crystal	space group	case	expt.	method	conduction band minimum below the vacuum level [eV]
Ga2 P1 Sb1 (11-20) surface	P3m1	6.1 Å film	-	DFT (r2SCAN)	4.66
aluminum nitride (110) surface	F-43m	4.7 Å film	AlN (P63mc): electron affinity 1.9 eV	LAK	3.29
InGaPAs	-	(11-20) film, about 8 Å thick (on the ordered crystal's own axes), with N for the outermost As	-	DFT-PBE	4.19
Hf1 S1 Se1	P3m1	2D sheet, 2 layers	-	PBE0@PBE	4.39
PbSe	Cmcm	sheet, 3 layers	PbSe (Fm-3m): electron affinity 4.2 eV	HSE06@PBE	3.33
CdMgSSe	P3m1	(11-20) surface, 8.3 Å film	-	DFT-PBE	3.96
BiTaO4	I41/amd	(110) surface, 7.9 Å film	-	DFT-PBEsol	4.38
Ga5 In1 Te6	Cm	2D sheet, 2 layers	-	optB88-vdW	3.82